First-principles data

Task: estimate the PBEsol ΔSCF on r2SCAN+rVV10 geometries result for an I atom (bonded to Zr, and to 3 Cu of the surface; one of 2 alike) of intact adsorbed ZrI4 on bare Cu(111) (coverage 1.14 per nm²) (remark: not checked against measurements).
Answer: ΔBE(I 3d5/2) vs. I bonded to Zr in ZrI$_{4}$(g) (adsorbate-free surface work function Φ added) -1.49 eV

Task: estimate the optB88-vdW//rev-vdW-DF2 result for the reaction BH2Cl* → BH2* + Cl* on Mo(321) (remark: the same calculation in rev-vdW-DF2 missed its lab check).
Answer: activation energy (E$_{a}$) relative to the adsorbed reactant state 0.04 eV and transition-state energy referenced to the vapor-phase reactant -2.50 eV

Q: What does transition-state theory on rev-vdW-DF2//r2SCAN+rVV10 give for the reaction SiMe3(NEt2) → C7H18NSi* + H* (by C-H scission, with the H going to the surface's N; SiMe3(NEt2) = (diethylamino)trimethylsilane) on bare TiN(100) (1.16 nm² cell, gas at 10 Pa) (remark: this method missed its lab check on sticking probabilities; the product can fall back, so it assumes a further step that takes 1 s; with estimated vibrations)?
A: The log10 of the site-normalized net reaction rate in s⁻¹ at 150 °C, with competing channels neglected is -17.2, the log10 of the site-normalized net reaction rate in s⁻¹ at 250 °C, with competing channels neglected is -16.7, the log10 of the site-normalized net reaction rate in s⁻¹ at 350 °C, with competing channels neglected is -16.3 and the log10 of the site-normalized net reaction rate in s⁻¹ at 450 °C, with competing channels neglected is -16.1.

Q: What does r²SCAN give for V_O–H complex near the a-HfO$_{2}$/a-InGa$_{3}$Zn$_{2}$O$_{8}$ interface (at a depth of 2.0 Å in amorphous HfO$_{2}$ from interface 1) (remark: one site in one model; includes a wider rearrangement of the stack; a lower structure may be missing; the passivant doesn't stay bonded at the defect; not checked against measurements)?
A: The binding energy of H relative to interstitial H at 3.8 Å into the amorphous HfO$_{2}$, positive for bound, E$_{F}$ at the a-InGa$_{3}$Zn$_{2}$O$_{8}$ VBM is 0.54 eV and the binding energy versus interstitial H 3.8 Å into amorphous HfO$_{2}$, positive if bound, n-type limit with E$_{F}$ at the a-InGa$_{3}$Zn$_{2}$O$_{8}$ CBM is 0.54 eV.

Q: What does ωB97M-V//PBE0-D3(BJ) give for the gas-phase reaction IrI → Ir + I (remark: not checked against measurements; spin-orbit coupling is treated only roughly)?
A: The bond dissociation enthalpy at 298 K is 243.0 kJ mol⁻¹, the ΔG$_{rxn}$ at 298 K and 1 bar is 213 kJ mol⁻¹, the ΔG$_{rxn}$ at 500 K and 1 bar is 193 kJ mol⁻¹ and the ΔG$_{rxn}$ at 700 K and 1 bar is 172 kJ mol⁻¹.

Q: What does PBEsol ΔSCF on r2SCAN+rVV10 geometries give for a Cl atom (in Cl2Si; bonded to Si, and to Co of the surface) of reacted SiHCl3 (split into Cl2Si (on Co), H (on Co) and Cl (on Co)) on bare Co(0001) (coverage 1.19 per nm²) (remark: not checked against measurements; other products may be lower)?
A: The ΔBE(Cl 2p3/2) vs. Cl bonded to Si in SiHCl$_{3}$(g) (adsorbate-free surface work function Φ added) is -2.68 eV.

Task: estimate the r2SCAN+rVV10 result for In-doped rocksalt Al$_{0.75}$Sc$_{0.25}$N with 12.5% of the cation sites substituted (fully relaxed, single Al$_{30}$Sc$_{12}$In$_{6}$N$_{48}$ SQS).
Answer: ECN(Al) 5.8, average bond distance of Al to its bonded neighbors 2.071 Å, ECN(Sc) 5.9, average bond distance of Sc to its bonded neighbors 2.179 Å, ECN(In) 5.9 and average bond distance of In to its bonded neighbors 2.217 Å

Q: What does HSE06 on r2SCAN+rVV10 geometries give for Sr on the Hf sublattice at the 180° domain boundary on (010) in polar orthorhombic HfO$_{2}$ (Pca2_1, No. 29) (same tetragonal distortion in both domains, no polar-layer offset, q = -2, defect at nonpolar parent coordinates (0, 0, 0), 53 Å² of DW per defect) (remark: not checked against measurements; the wall slides freely from some places; uncorrected for its images' field, which can attract the wall)?
A: The defect–domain-wall binding energy (positive = attractive) is 0.183 eV.